Calculated properties

LAK on r2SCAN geometries gives an H atom (neighbours In at 1.78 Å (which has 5 O), In at 2.31 Å (5 O); nearest O at 2.51 and 2.66 Å) at an O vacancy holding one H (charge +1; as H on metal; the missing O was bonded to 1 In, 1 Ga and 1 Zn; nearest metals In at 1.9 Å, Ga at 2.3 Å, Zn at 2.4 Å, In at 2.8 Å and In at 3.4 Å) in InGaZnO4 in the amorphous state (remark: such values missed their lab check, which had only other elements; a learned potential made the glass) a ²H QCC (C_Q) of 0.055 MHz and a quadrupolar asymmetry parameter η_Q of 0.33.